compound  system  method  remark  result
gas-phase EI fragmentation pathway WO2(OH) + e⁻ → [WO2]⁺ + OH + 2e⁻  -  B2GP-PLYP-D3(BJ)//ωB97X-D3(BJ)  not checked against measurements  thermodynamic threshold energy at 0 K 13.91 eV
underdense amorphous InGaZnO4 of density 5.53 g/cm³  O atom (bonded to 1 In and 2 Ga; to 1 In and 3 Ga without the defect; 3.28 Å from the defect) at interstitial H (charge -1; as a hydroxyl; nearest metals In at 2.5 Å, In at 2.7 Å, Ga at 2.9 Å, In at 3.0 Å and Ga at 3.0 Å)  HSE06 on r2SCAN geometries  such values missed their lab check; a learned potential made the glass; it may ionize in a larger cell; metals trap two of the electrons, and in HSE06 such forms are almost never as stable as charge +1  nuclear quadrupole coupling constant C_Q of ¹⁷O 4.26 MHz
bare Mo(110) surface  Si atom (in SiH; bonded to H, and to 4 Mo of the surface) of the adsorbed product of the step SiH2* → SiH* + H* (earlier: SiH4 dissociates at its bond to H, then the fragment gives H to the face), adsorbed at a surface density of 0.89 × 10¹⁴ per cm²  r2SCAN ΔSCF on r2SCAN+rVV10 geometries  its lab check passed, but had no case like this; the product may have lower forms  Si 2p3/2 core-electron binding energy (CEBE) from E_F on a scale anchored to one measured line 98.56 eV
gas-phase dissociative ionization e⁻ + Zr(iPr)(OMe)3 → Zr(OMe)3⁺ + iPr + 2 e⁻  -  PBE0-D3(BJ)//ωB97X-D3(BJ)  not checked against measurements  thermodynamic threshold energy at 0 K 8.41 eV